## RuH(PF$_{2}$)$_{2}$(PF$_{3}$)$_{2}$ adsorbed on the Ru (0001) facet
rev-vdW-DF2 results
remark: this method missed its lab check; a bond is so stretched that an adsorbate may be little more than its pieces; some starts fell apart, so it may be short-lived
formation energy (against Ru(s), HF(g), PH3(g) and H2(g)): -10.99 eV

## nitrogen-on-oxygen substitutional defect in InGaZnO$_{4}$ (amorphous, 270 K/ps cooling), O site originally coordinated by two Zn (1.87, 1.98 Å) and two In (2.08, 2.22 Å), Fermi level at the CBM, relative to ½N$_{2}$ and ½O$_{2}$
HSE06 hybrid DFT results
remark: a learned potential made the glass; not checked against measurements, and a related check on crystals missed; a single hole may be bound too weakly; one site in one model
formation energy (charge 0): 4.98 eV

## H adatom on Mo(110) already carrying 1.8 CH$_{2}$CHCH$_{2}$ species/nm², 1.12 nm² surface supercell
r²SCAN+rVV10//rev-vdW-DF2 results
remark: the same calculation in rev-vdW-DF2 missed its lab check on clean surfaces
formation energy (against H2(g)): -0.86 eV
change in adsorption energy from the clean surface (positive if weaker): -0.05 eV